DFT results

1. H3 Ir1 Tb1 [Cmcm]: HSE06 (remark: 4f levels left out) calculated band gap 0.00 eV
2. Re3Se4F [C2/m]: HSE06 calculated band gap 2.15 eV
3. KP3I4 [P-1]: HSE06 calculated band gap 2.29 eV
4. As1 Co1 Ni1 [Amm2]: r2SCAN calculated band gap 0.00 eV